Simulation summary

Compound & Symmetry & Method & Result \\
\hline
Cs₂PtF₆ & #225 & r²SCAN & mean Bader charge on cesium atoms 0.94 e; mean Bader charge on platinum atoms 1.98 e; mean Bader charge on fluorine atoms -0.64 e \\
Co₈Ni₃ & #12 & r²SCAN & 3d-projected local density of states at the Fermi level per eV per cobalt atom 0.68; 3d-projected local density of states at the Fermi level per eV per nickel atom 0.61 \\